* gas-phase dissociative ionization e⁻ + SeH(NEtMe) → Se(NEtMe) + H⁺ + 2 e⁻: PBE0-D3(BJ)//ωB97X-D3(BJ) (remark: not checked against measurements) 0 K thermochemical limit for the reaction 16.25 eV
* reaction C₂F₃Cl(g) + e⁻ → CFCl(g) + CF₂⁺(g) + 2e⁻, parent molecule: chlorotrifluoroethylene: ωB97M-V//ωB97X-D3(BJ) 0 K thermochemical limit for the reaction 14.82 eV
* electron-impact ion-pair formation from gas-phase AsF₄ giving AsF₃⁺ and F⁻: CCSD(T)//ωB97X-D3(BJ) (remark: not checked against measurements) 0 K thermochemical limit for the reaction 10.39 eV
* reaction In(SH)₃(g) + e⁻ → In(SH)₂(g) + SH⁺(g) + 2e⁻: ωB97M-V//ωB97X-D3(BJ) (remark: not checked against measurements) 0 K thermochemical limit for the reaction 13.47 eV
* gas-phase dissociative ionization e⁻ + Se(iPr)2 → Se(iPr)⁺ + iPr + 2 e⁻: B2GP-PLYP-D3(BJ)//ωB97X-D3(BJ) (remark: not checked against measurements) 0 K thermochemical limit for the reaction 10.99 eV
* the gas-phase dissociative electron attachment e⁻ + TaO2I → TaOI⁻ + O: CCSD(T)//ωB97X-D3(BJ) (remark: not checked against measurements) 0 K thermochemical limit for the reaction 5.03 eV
* gas-phase DEA reaction NbO₂Br + e⁻ → NbOBr⁻ + O: r2SCAN-D4//ωB97X-D3(BJ) (remark: not checked against measurements) 0 K thermochemical limit for the reaction 5.12 eV
* gas-phase dissociative ionization e⁻ + Ta(NEtMe)2 → Ta(NEtMe) + NEtMe⁺ (rearranged) + 2 e⁻: B2GP-PLYP-D3(BJ)//ωB97X-D3(BJ) (remark: not checked against measurements; spin-contaminated) 0 K thermochemical limit for the reaction 9.30 eV